Simulation summary

Formula  Symmetry  System  Functional  Remark  Result  expt.
Sc2InAl2N5  R-3m  -  PBEsol  -  lowest zone-centre optic mode frequency (negative when imaginary) 99.67 cm⁻¹; direction-averaged optical dielectric constant 8.512; phonon thermal conductivity perpendicular to the c-axis at 300 K 13.56 W/(m K); polarization-averaged long-wavelength refractive index 2.917  -
Ca₃Ga₂O₆  I4/mmm, #139  at 6 GPa  HSE06  -  computed direct gap Eg,dir 4.411 eV  -
Mo₃Mn₃Ir₃Si₂Ge  Imm2, #44  -  PBEsol+DMFT  -  maximum long-time d-shell magnetic moment in the paramagnetic phase 2.749 Bohr magnetons; max. d-shell μ_inst 3.077 Bohr magnetons  -
TaNi₅  F4̄3m, #216  [111] axis strained uniaxially by +2.4%  PET-MAD-S 1.6 (machine-learned potential)  -  atomic volume 12 Å³/atom  -
AgCuF₆  R3̄, #148  -1.2% biaxial strain parallel to (112̄0)  TASK  -  magnetic moment 0.0 μ_B/atom  -
Li₄CaSb₂  R3̄m, #166  -  r²SCAN  -  direction-averaged hole mass mh (harmonic mean) 0.298 m₀  -
Sn₄SiGe₅  R3m, #160  -  BEEF-vdW  -  enthalpy of formation 0.1 eV atom⁻¹  -
CsInS₂  I4/mcm, #140  -  PET-OMAD-S (machine-learned potential)  -  atomic volume 29 Å³/atom  -
Be2Zn5S4Se3  R3m  -  PBEsol  -  conduction-band effective mass 0.19 m₀  -
Ag₂Zr₂Zn  I4/mmm, #139  -  LDA  -  enthalpy of formation -0.2 eV atom⁻¹  -
YScIn₂N₄  P4̄2m, #111  -  PBEsol  -  lowest zone-centre optic mode frequency (negative when imaginary) 112.5 cm⁻¹  -
MgAg2GeS4  I-42m  -  r²SCAN  -  lattice parameter a 5.525 Å; unit-cell edge length c 11.74 Å; crystal density 4.087 g/cm^3; mean nearest-neighbour distance 2.342 Å  -
SnAlF5  Immm  -  HSE06  -  computed direct gap Eg,dir 5.373 eV  -
Ag₄In₃SnSb₄  Pm, #6  -  r²SCAN  doubtful: the k-mesh, or the interpolation on it, may be too coarse  near-Fermi-level density of states (DOS, window half-width ≈ 0.4 eV) 0.396 states/eV per atom; highest Γ-point phonon frequency of the simulation cell 141.3 cm⁻¹  -
Sc2TiAlO  P4/mmm  -  LDA  -  near-Fermi-level density of states (DOS, window half-width ≈ 0.2 eV) 0.737 states/eV per atom  -
rutile-type IrO₂  -  -  r²SCAN  -  lattice parameter a 4.487 Å; unit-cell edge length c 3.162 Å; crystal density 11.70 g/cm^3; mean nearest-neighbour distance 1.959 Å; minimum first-shell distance around Ir 1.959 Å; distance from iridium to the furthest atom in its first coordination sphere 1.994 Å  a = 4.49, c = 3.14 Å (rutile), density 11.7 g/cm³